Computed values

## LaN2PaSe (I4mm, No. 107)
r²SCAN+rVV10 results
calculated density: 8.20 g/cm³
energy relative to the most stable decomposition products: 16 meV per atom
energy of cohesion: 6.75 eV/atom

## F6Na2Ni (P321, No. 150)
DFT (r2SCAN) results
mean atomic volume: 13 Å³ per atom

## chalcopyrite CuInS2 (I-42d, No. 122)
the Wannier-Mott model (on r²SCAN's masses and permittivity) results
effective Bohr radius of the Mott-Wannier exciton: 85.5 angstrom
exciton binding energy in the hydrogenic Wannier model: 0.009 eV

## F6GeNa2Sn (R3m, No. 160)
DFT (r2SCAN) results
mean atomic volume: 18 Å³ per atom

## BrCl5Cs2Sn2 (P2_1/c, No. 14)
r²SCAN+rVV10 results
magnetization M: 0.0 μ_B/atom

## AgCs2Rb3Sb2 (R3m, No. 160)
r²SCAN+rVV10 results
magnetization M: 0.0 μ_B/atom

## Ag4I3Cl (Pm-3m)
hybrid DFT (HSE06) results
theoretical minimum direct band gap: 3.16 eV

## BCCa2F3 (P4/mbm, No. 127)
r²SCAN+rVV10 results
mean atomic volume: 12 Å³ per atom